First-principles data

When aqueous [Ta(C6H5O)(OH)4(H2O)] (octahedral, singlet, ligand bound by 1 phenolic O; ligand, in any protonation state: phenolate) is calculated with B3LYP-D4/C-PCM with no outer waters, the bond length from Ta to the ligand's phenolic O is 1.990 Å, the shortest tantalum–hydroxide bond length is 1.927 angstrom, the maximum Ta–OH bond distance is 1.967 angstrom and the Ta–O distance to the aqua ligand is 2.320 angstrom.